First-principles data

Compound  Symmetry  System  Method  Remark  Result
hexagonal CdS  -  interstitial Ni (Ni_i)  HSE  -  distance from the Ni atom to its nearest neighbour, S (charge +2) 2.26 Å; distance from the Ni atom to its nearest neighbour, S (charge +1) 2.28 Å
native-oxide model for ruthenium consisting of a disordered RuO2 layer on Ru(0001) with 3.8 OH per square nanometre  -  reaction O-H* + TiCl4 → O-TiCl3* + HCl, cell footprint 1.57 nm²  rev-vdW-DF2//r2SCAN+rVV10  not checked against measurements; a structure isn't fully relaxed; its electronic state is in doubt; one patch of a glass that a learned potential made; other bonds change too  reaction energy (from the separated reactants to the adsorbed products) -0.68 eV; reaction energy (from the separated reactants to the separated products) -0.36 eV
dimerized Si(100) (2×1) fully covered by OH/H pairs, one per dimer, with the OH groups in line along one side of the row  -  Br atom (bonded to Hf; one of 4 alike) of intact adsorbed HfBr4, coverage = 0.85/nm2  r2SCAN ΔSCF on r2SCAN+rVV10 geometries  not checked against measurements  core-level Br 3d5/2 binding-energy shift (relative to Br bonded to Hf in gaseous HfBr4) -2.13 eV; initial-state part of the Br 3d5/2 shift (relative to Br bonded to Hf in gaseous HfBr4) -1.01 eV; final-state (screening) part of the Br 3d5/2 shift (relative to Br bonded to Hf in gaseous HfBr4) -1.12 eV
the gas-phase dissociative ionization e⁻ + Cu(acac)(SMe2) → Cu(SMe2)⁺ + acac + 2 e⁻  -  acac: acetylacetonato  ωB97M-V//ωB97X-D3(BJ)  not checked against measurements  thermochemical threshold energy at 0 K 9.70 eV
low-density a-InGaZnO4 (ρ = 5.53 g/cm³)  -  Ga atom (bonded to 5 O; 3.87 Å from the defect) at an O vacancy holding one H (charge +1; as H on metal; the missing O was bonded to 2 In and 1 Ga; nearest metals In at 2.0 Å, In at 2.2 Å, Ga at 2.9 Å, Ga at 3.1 Å and Zn at 3.2 Å)  r²SCAN  not checked against measurements; a learned potential made the glass; without the cell's charged background, about 0.2 eV higher per unit of positive charge; with the core hole its sign may differ  initial-state Ga 1s binding-energy shift (relative to its element's mean in the defect-free film) -0.23 eV; initial-state Ga 1s binding-energy shift (relative to the same atom without the defect) -0.02 eV
MgAg2In intermetallic  Fm-3m  r2SCAN-relaxed structure  GGA-PBEsol  the lattice has imaginary phonons at 295 K in one or more functionals  mean Fermi velocity 14.0 ×10⁵ m/s
hydroxylated monoclinic HfO2(-111) surface (2.3 terminal OH/nm², 2.3 bridging OH/nm²)  -  Si atom (in C3H7Cl2Si; bonded to C and 2 Cl, and to O of the surface) of reacted Si(nPr)Cl3 (split into C3H7Cl2Si (on Hf and O) and Cl (on Hf)), coverage = 0.76/nm2  HSE06 ΔSCF on r2SCAN+rVV10 geometries  not checked against measurements; other products may be lower  core-level Si 2p3/2 binding-energy shift (relative to Si bonded to C and 3 Cl in gaseous Si(nPr)Cl3) -1.55 eV
α-cristobalite SiO2(101) surface with 2.4 OSi(CH3)3 and 2.4 OH groups per nm²  -  C atom (in C3H6O2; bonded to 2 O and C, and to C of the surface) of reacted EtCOOH (turned into C4H9O2 (with CH3 from the slab, on Si)), coverage = 0.61/nm2  PBEsol ΔSCF on r2SCAN+rVV10 geometries  not checked against measurements; one of several forms of this termination; other products may be lower  core-level C 1s binding-energy shift (relative to C bonded to 2 O and C in gaseous EtCOOH) -2.30 eV
amorphous-phase In2O3  -  reaction In-O + HF → In-F + H-O of one molecule with one In-O bond, one representative bond of length 2.18 Å between the attacked In (bound to 6 O) and the departing O (bound to 4 In, at 102°, 104° and 128° to the bond)  r2SCAN+rVV10  this method missed its lab check on reaction energies; a learned potential made the glass; other bonds change too; the search is unsure in glasses with a metal; the molecule falls apart with no barrier  reaction energy (from the free gas and the empty glass, negative if favourable) -0.09 eV
MgO  Fm-3m  N on O's site next to a vacancy of O, in its lowest form at each charge  HSE  not checked against measurements  transition level above valence band (+1/0) 3.16 eV; pressure coefficient of the transition level's height above the valence band (+1/0) -11 meV/GPa; pressure coefficient of the transition level's depth below the conduction band (+1/0) 75 meV/GPa
gaseous GaF2(NH2)  -  name: amidodifluorogallium  B2GP-PLYP-D3(BJ)//ωB97X-D3(BJ)  not checked against measurements  adiabatic ionization energy 10.27 eV; adiabatic electron affinity 0.92 eV; anion vertical detachment energy 2.05 eV
isolated neutral Ba–W diatomic system  -  for the lowest-energy unrestricted determinant found  scalar-relativistic Hartree-Fock  unlike r2SCAN's  net number of unpaired spins (0.4 Å apart) 2; net number of unpaired spins (0.6 Å apart) 2; net number of unpaired spins (0.7 Å apart) 4; net number of unpaired spins (1.2 Å apart) 0.00; net number of unpaired spins (1.5 Å apart) 2; net number of unpaired spins (1.6 Å apart) 2
H-covered AlN(0001)  -  reaction GeH4(g) + H* → GeH3* + H2(g) (exchange with a surface group; the molecule's H atom bonds to the surface group's H atom, and the rest of the molecule stays on the surface) at a surface Al atom, H on three top atoms in four, 1.00 nm² cell  ωB97M-V//r2SCAN+rVV10  not checked against measurements  adsorption energy before reaction (negative if bound) -1.00 eV; reaction energy (from the separated reactants to the separated products) -0.76 eV; reaction energy (from the separated reactants to the adsorbed products, before desorption) -1.17 eV; desorption energy of the gaseous product 0.42 eV
In DB (neighbors: 2 P, 1 O) near the Al2O3/InP(001) interface (In-terminated InP)  -  0.5 Å into the InP from interface 1, the upper cation-terminated (001) face of InP against Al2O3, total charge +1, reaction: In-H + H in a bond of the channel → bare In + H2  HSE06 + transition-state theory with a kT/h prefactor  one path at one site in one model; the bonds that change differ from those named; an end point may not be fully relaxed; not checked against measurements  log10 of the zero-point-corrected forward rate per second (at 125 °C) -2.3; log10 of the zero-point-corrected forward rate per second (at 400 °C) 4.1; log10 of the zero-point-corrected reverse rate per second (at 125 °C) -1.1; log10 of the zero-point-corrected reverse rate per second (at 400 °C) 4.8
loss of one H atom from adsorbed NH3 to the Mo(110) surface, leaving NH2* and H*, at an oxygen precoverage of 10.7 atoms per nm²  -  1.12 nm² of surface per periodic cell  harmonic transition-state theory on r2SCAN+rVV10//rev-vdW-DF2  the same calculation in rev-vdW-DF2 missed its lab check on clean surfaces' barriers; the layer has a lower arrangement that the search missed; the barrier may be too high, as the path starts above the reactants' lowest state  log10 of the forward rate constant in s⁻¹ (200 °C) 1.2; log10 of the forward rate constant in s⁻¹ (300 °C) 3.2; log10 of the forward rate constant in s⁻¹ (400 °C) 4.5
amorphous In-Zn-O with In:Zn = 5:1  -  In atom (neighbours O at 2.03, 2.11, 2.13 and 2.18 Å; nearest metal In at 3.23 Å; 2.34 Å from the defect) at an O vacancy (charge +1; the missing O was bonded to 3 In; nearest metals In at 2.0 Å, In at 2.0 Å, In at 2.3 Å, Zn at 3.4 Å and Zn at 3.5 Å)  HSE06 on r2SCAN geometries  a learned potential made the glass; it may ionize in a larger cell; this form is never the stable one in HSE06  net s spin on the atom (in its PAW sphere) 0.016 electrons; net p spin on the atom (in its PAW sphere) 0.004 electrons; net d spin on the atom (in its PAW sphere) 0.004 electrons
AlF adsorbed on Rh(111)  -  1.01 nm² of surface per periodic cell  rev-vdW-DF2  not checked against measurements  mean adsorption energy per adsorbate (negative if bound) (15.9 per nm²) -2.85 eV
sinoite (Si2N2O)  -  Si-site Cu (CuSi), charge +1, spin 2, about C1 symmetry, nucleus: N with 2 Si at 1.74 to 1.75 Å and 1 Cu at 1.88 Å, 1.88 Å from the atom with the most spin  HSE  -  isotropic ¹⁴N hyperfine coupling a 11.9 MHz; axial ¹⁴N hyperfine coupling b (A∥ = a + 2b) 7.21 MHz; quadrupole coupling eQVzz/h of ¹⁴N 3.31 MHz; field-gradient asymmetry η 0.25; net spin on the atom (in its Voronoi cell) 0.740 electrons; net s spin on the atom (in its PAW sphere) 0.025 electrons
the gas-phase ion-pair formation e⁻ + YMe2(OH) → YMe2⁺ + OH⁻ + e⁻  -  -  PBE0-D3(BJ)//ωB97X-D3(BJ)  not checked against measurements  thermochemical threshold energy at 0 K 9.37 eV
NiSi  Pnma  Sn migration by the interstitial mechanism, axes b < a < c  r²SCAN  -  Bader charge of Sn (at the transition state) 0.62 e; magnetic moment of Sn (at the transition state) 0.0 μB; relaxation volume (at the transition state) 28.7 Å³; shortest Sn-Ni distance (at the transition state) 2.38 Å; shortest Sn-Si distance (at the transition state) 2.55 Å
cubic BAs  F-43m  interstitial F (F_i), charge state +1, free-carrier scattering neglected, defect concentration 1 × 10²⁰ cm⁻³  r2SCAN + T-matrix and Boltzmann transport  this method missed its lab check on dopants that give free carriers; rough, as an atom is too loosely held to be harmonic; its structure depends on the supercell's size  lattice thermal conductivity at 300 K (free paths limited by boundaries to 20 nm) 19.3 W/(m K); lattice thermal conductivity at 300 K (free paths limited by boundaries to 100 nm) 53.3 W/(m K); lattice thermal conductivity at 300 K (free paths limited by boundaries to 1000 nm) 110 W/(m K)
gas-phase dissociative electron attachment e⁻ + NEt → C2H5⁻ + N  -  parent molecule: ethylnitrene  r2SCAN-D4//ωB97X-D3(BJ)  not checked against measurements  thermochemical threshold energy at 0 K 3.51 eV
CH3F adsorbate on a clean NiAl(110) substrate  -  intact molecule, surface coverage 1.08 nm^-2  r2SCAN+rVV10  -  shortest bond from adsorbate F to surface Al 2.18 Å; largest change in C-F bond length on adsorption 0.044 Å; largest change in C-H bond length on adsorption -0.004 Å
amorphous InGaZnO_x (In/Ga/Zn molar ratio 2/1/1)  -  O atom (bonded to 1 In, 1 Ga and 1 Zn; 3.70 Å from the defect) at an O vacancy (charge 0; the missing O was bonded to 1 In, 1 Ga and 1 Zn; nearest metals Ga at 1.4 Å, In at 1.8 Å, Zn at 2.0 Å, In at 3.6 Å and In at 3.8 Å)  LAK on r2SCAN geometries  such values missed their lab check; a learned potential made the glass  quadrupole coupling C_Q of ¹⁷O 3.79 MHz
the aqueous equilibrium [Ce(C2O4)(H2O)6]⁺ + C2O4²⁻ ⇌ [Ce(C2O4)2(H2O)4]⁻ + 2 H2O  -  ligand, in any protonation state: oxalate  LC-ωPBE-D3(BJ)/SMD//B3LYP-D4 with no outer waters  the same calculation in ωB97M-V/SMD missed its lab check; the method's mean absolute error on like measurements is 8.8 log units  log10 of the binding constant at 25 °C 10.3
the gas-phase ion-pair formation e⁻ + InMe2(AsH3) → InMe2⁻ + AsH3⁺ + e⁻  -  -  r2SCAN-D4//ωB97X-D3(BJ)  not checked against measurements  thermochemical threshold energy at 0 K 8.76 eV
aqueous oxidation of the Si-H bond of Si(SiH3)(CH3)(OH)-H (a cluster model of silicon with carbon) by H2O2  -  stepwise oxidative pathway, 1 M etchant, 3 added explicit waters  ωB97M-V/C-PCM//B3LYP-D4  this method missed its lab check; in ωB97M-V/SMD it lies below a neighboring minimum, so is no barrier from that side  Gibbs energy of the first transition state relative to the separated reactants (Si-O forms and 2 H transfers, 25 °C) 96.6 kJ/mol
gallium nitride GaN  P63mc  wurtzite phase, under pure shear stress on the (0001) plane in the [2-1-10] direction  HSE06 on r2SCAN geometries  the same calculation in r2SCAN missed its lab check  ideal shear strength (estimated at r2SCAN's peak strain) 20.0 GPa
the gas-phase dissociative ionization e⁻ + GeH2(CF3) → GeH2⁺ (as loosely held pieces) + CF3 + 2 e⁻  -  -  CCSD(T)//ωB97X-D3(BJ)  not checked against measurements  thermochemical threshold energy at 0 K 10.98 eV
HCl_ads + O_ads → OH_ads + Cl_ads on silicon-terminated PtSi(011) (indexed with b < a < c)  -  -  RPBE//rev-vdW-DF2  the surface itself rearranges; no saddle, as the path falls straight to the products; the top lies below the separated reactants or products  energy of the proposed path's top above the separately adsorbed reactants -0.29 eV
gas-phase dissociative electron attachment e⁻ + SiH2F(NsBu2) → SiHF(NsBu2) + H⁻  -  -  ωB97M-V//ωB97X-D3(BJ)  not checked against measurements  thermochemical threshold energy at 0 K 3.30 eV
perovskite SrTiO3 with 1 Zr for Ti in 4 formula units  -  (111) film at 0% biaxial strain, space group P1, pseudocubic axes a ≤ b ≤ c  r2SCAN+rVV10  not checked against measurements; for one orientation of the dopants; the cell is polar, so this may be a frozen ferroelectric's response; omits the quantum motion that keeps real SrTiO3 non-polar; includes local shifts around the defects  ionic polarization from formal charges 12.2 μC/cm²